According to DFT (r2SCAN), AgWO4 (P-1, triclinic) has a G of 40 GPa and a Young's modulus E of 104 GPa.